DFT results

InGa2AsSb2 (I-4m2) by PET-MAD-S 1.6 (machine-learned potential) -> mean atomic volume 28.7 Å3/atom